{"compound": "interstitial N at the Σ5 (310)[001] symmetric tilt grain boundary in fcc Cu", "system": "one N atom per 0.20 nm² of boundary, pulled along its normal at 0 K with the lateral lattice held, 40-site bicrystal 3.6 Å across at its narrowest with boundaries 12 Å apart, strain counted from the clean bicrystal's length, tension positive", "method": "RPBE", "remark": "not fully relaxed", "normal stress (at 15% strain) [GPa]": 6.0}